Computed values

| Crystal | Space group | Case | expt. | Method | Result |
|---|---|---|---|---|---|
| wurtzite-stannite Cu2ZnGeS4 | Pmn21 | - | band gap 2.07 eV (wurtz-stannite, indirect, E parallel to a, extrapolated to 0 K, polarised optical absorption) | DD-r²SCANH with spin-orbit coupling | calculated bandgap energy 1.78 eV |
| X1-lanthanum oxyorthosilicate | - | - | - | hybrid DFT (HSE06) | formation energy from the elements -3.46 eV atom⁻¹ |
| Cu₂MgSiSe₄ | Pmn2₁, No. 31 | (010) surface | - | the study of adsorption in HSE06+D4 (starting from r²SCAN's structures) | HSE06-D4 Ead of H 1.48 eV |
| NaMg4(AsO4)3 | I-42d | - | - | r²SCAN+rVV10 | magnetic moment per atom 0.00 Bohr magnetons per atom |